At the GGA-PBEsol level, Cl on the S site in ZrS (zirconium sulfide) in P4/nmm (substituted fraction x = 1/16) shows a density of states within about 0.4 eV of the Fermi level of 0.584 states/eV per atom.
According to optB88-vdW, a neutral C-site vacancy (site 1 of 3) in Ge2SiC in Pm (simulation box of 24 atoms) has a density of states within about 0.4 eV of the Fermi level of 0.158 states/eV per atom.
At the r²SCAN level, Mn substituting for Ti in Ti2Co3Ni in R-3m (1 in 8) (remark: doubtful: the cells may be in different spin or electronic states, so their differences needn't come from the stated change) shows a density of states within about 0.4 eV of the Fermi level of 0.914 states/eV per atom.
At the OFR2 level, Ca on the Hf site (15-fold site) in Hf5Si3 (hafnium silicide) in P6_3/mcm (substituted fraction x = 1/20) shows a density of states within about 0.4 eV of the Fermi level of 0.479 states/eV per atom.
At the r²SCAN level, a neutral Zr vacancy (site 1 of 3) in Zr8NO3 in C2/m (36-atom cell) shows a density of states within about 0.4 eV of the Fermi level of 0.498 states/eV per atom.
According to r2SCAN+rVV10, neutral B at an interstitial site in Mg5Pt6Ni intermetallic in Immm (simulation box of 36 atoms) has a density of states within about 0.4 eV of the Fermi level of 0.376 states/eV per atom.
At the GGA-PBEsol level, Ti12Al4C7P in P-3m1 (middle dopant pair) shows a density of states within about 0.4 eV of the Fermi level of 0.365 states/eV per atom.
According to HSE06, a neutral Ti-site vacancy (13-fold site) in Ti6FeGe2 (titanium iron germanide) in P-62m (simulation box of 27 atoms) has a density of states within about 0.4 eV of the Fermi level of 0.657 states/eV per atom.
At the r²SCAN level, Ag on the Rh site in La2Rh3Au intermetallic in R-3m (substituted fraction x = 1/12) shows a density of states within about 0.4 eV of the Fermi level of 0.627 states/eV per atom.
According to r2SCAN+SOC, Ge substituting for Ga in Hf2Cu2Ga in P4/mbm (1 in 6) has a density of states within about 0.4 eV of the Fermi level of 0.506 states/eV per atom.
At the r²SCAN level, a neutral Ni-site vacancy (6-fold site) in CeNiZn intermetallic in P-62m (simulation box of 27 atoms) shows a density of states within about 0.4 eV of the Fermi level of 1.913 states/eV per atom.
At the HSE06 level, Mg2CuGa8 intermetallic in Cmmm shows a density of states within about 0.4 eV of the Fermi level of 0.311 states/eV per atom.